- CuMgP2Y (#156): WC (remark: doubtful: the gap is so narrow that the bands may be inverted) hole conductivity effective mass (directional harmonic mean) 0.250 mₑ
- Cd2SSe (#156): DFT (PBEsol) hole conductivity effective mass (directional harmonic mean) 0.221 mₑ
- MgSn3O4 (I4mm), sheet, 1 layer: rev-vdW-DF2 (remark: doubtful: differences from other cells or methods may come from unequal k-meshes, smearings or other settings) hole conductivity effective mass (directional harmonic mean) 2.649 mₑ
- Ag2O6TeZn2 (#12): EV93 hole conductivity effective mass (directional harmonic mean) 1.695 mₑ, median photon energy of the optical transitions 7.541 eV
- IrSbTe (#198): TASK hole conductivity effective mass (directional harmonic mean) 0.271 mₑ
- Cd2ZnS2Te (Imm2): SG4 (remark: doubtful) hole conductivity effective mass (directional harmonic mean) 0.198 mₑ
- AsClTe (#156), 2D form, thickness 1 layer: MS0 hole conductivity effective mass (directional harmonic mean) 0.870 mₑ
- AgAlCdTe3 (#8): vdW-DF2 (remark: doubtful) hole conductivity effective mass (directional harmonic mean) 0.643 mₑ
- AlCOY (#166): r2SCAN+D3(BJ)-ATM hole conductivity effective mass (directional harmonic mean) 0.409 mₑ
- Cs3InBr4 (I4/mmm): DFT (PBEsol) hole conductivity effective mass (directional harmonic mean) 0.605 mₑ, Voigt–Reuss–Hill shear modulus 5.71 GPa, modulus of elasticity (Hill average) 15.09 GPa, C11 32.95 GPa, C12 4.36 GPa, C13 5.03 GPa
- Hf3S2Se6Zr (#6), 2D form, N = 2 layers: r2SCAN+D3(BJ) hole conductivity effective mass (directional harmonic mean) 0.211 mₑ
- AuCl2K (#194): DFT (PBEsol) (remark: doubtful) hole conductivity effective mass (directional harmonic mean) 2.030 mₑ
- ClF2GeRb (#11): vdW-DF-C09 (remark: doubtful) hole conductivity effective mass (directional harmonic mean) 1.290 mₑ
- AuCs5O2Te (#123): MS2 (remark: doubtful) hole conductivity effective mass (directional harmonic mean) 1.935 mₑ
- Br6KNaTe (#149): r2SCAN+rVV10 (remark: doubtful) hole conductivity effective mass (directional harmonic mean) 2.429 mₑ
- CdS2SeTe3Zn5 (#8): r2SCAN meta-GGA hole conductivity effective mass (directional harmonic mean) 0.273 mₑ, enthalpy of mixing ΔH_mix from the Cm end members Cd6S2SeTe3 and Zn6S2SeTe3 -6.496 meV per atom
- BaCd2K2Te4 (#12): DFT (PBEsol) (remark: doubtful) hole conductivity effective mass (directional harmonic mean) 0.656 mₑ
- Y2TaNbN4O2 (C2): DFT (PBEsol) hole conductivity effective mass (directional harmonic mean) 1.562 mₑ, Voigt–Reuss–Hill shear modulus 90.35 GPa, modulus of elasticity (Hill average) 237.2 GPa, highest Gamma-point phonon wavenumber of the calculated cell 896.5 cm⁻¹, enthalpy of mixing ΔH_mix from the Ima2 end members YTaN2O and YNbN2O 1.081 meV per atom, Poisson's ratio (Hill) 0.313
- SnPt3S8 (P2/m): r2SCAN+D3(BJ) hole conductivity effective mass (directional harmonic mean) 1.399 mₑ
- I6Li2Te (#148), 2D form, thickness 1 layer: r2SCAN+rVV10+SOC hole conductivity effective mass (directional harmonic mean) 1.424 mₑ
- Ba5SrZrO8 (Immm): r2SCAN meta-GGA (remark: doubtful) hole conductivity effective mass (directional harmonic mean) 0.994 mₑ
- Mg5Se6Sr (#12): DFT-LDA hole conductivity effective mass (directional harmonic mean) 0.344 mₑ
- KIrS2 (R3m): DFT (PBEsol) hole conductivity effective mass (directional harmonic mean) 0.957 mₑ, Voigt–Reuss–Hill shear modulus 40.05 GPa, modulus of elasticity (Hill average) 102.3 GPa, C11 169.3 GPa, C12 60.91 GPa
- Al4As2GaN3 (#1): DFT (PBEsol) (remark: doubtful) hole conductivity effective mass (directional harmonic mean) 1.458 mₑ